{"compound": "HfSeTe", "system": "sheet, +2.4% biaxial strain in its plane", "method": "PBE", "elastic strain energy [meV/atom]": 8.236, "avg. in-plane σ2D (tension > 0) [N/m]": 1.404}